Computed values

Task: estimate the SOGGA result for Pt4SiGe3 (Pmm2).
Answer: volume per atom 19.4 Å³ per atom

Task: estimate the LDA result for Sb3Se2 (R-3m).
Answer: density of states N(E) averaged over approximately EF ± 0.2 eV 0.620 states/eV per atom

Q: What does DSH give for brownmillerite-type Sr2In2O5 (under uniaxial strain of +1.6% in the [100] direction, other dimensions fixed)?
A: The calculated minimum direct energy gap is 3.518 eV.

Task: estimate the PET-OMat-S (machine-learned potential) result for ZrTiPt (P4/nmm) (remark: without LO-TO splitting).
Answer: highest optical phonon frequency at Γ 282 cm⁻¹

Task: estimate the GGA-PBEsol result for HfTa2W3 (Amm2) (on the lattice of TiTa2W3).
Answer: density of states N(E) averaged over approximately EF ± 0.2 eV 0.852 states/eV per atom, ħω_p (directional average) 6.928 eV and orientation-averaged ρλ product 6.631 10⁻¹⁶ Ω m²

Q: What does MACE-MPA-0 (machine-learned potential) give for Ca3Ru2Au (P4/mmm) (remark: without LO-TO splitting)?
A: The highest optical phonon frequency at Γ is 225 cm⁻¹.

Task: estimate the r2SCAN+SOC result for BaCa2Mg (P4/mmm).
Answer: volume per atom 42.6 Å³ per atom

Q: What does LDA give for MgMoCl6 (R-3) (remark: doubtful: it includes the strain energy of another functional's geometry)?
A: The E_f is -1.40 eV/atom.